Calculated properties

SevenNet-0 (machine-learned potential) gives BaCaBi (I4/mmm) a heat of formation of -0.7 eV/atom. PBEsol0 predicts that B1 BaTe (-2.4% uniaxial strain parallel to [001]) has a calculated E_g of 2.6 eV.